Simulation summary

Y3Ag2Zn9(011) surface in Immm, top layer half a plane of Zn, then Zn and YAgZn; r2SCAN; outer atoms move out from slab middle (Zn) -0.31 Å
YTe2(111) surface in P4/nmm, top layer Y, then Te; r²SCAN+rVV10; work function 4.55 eV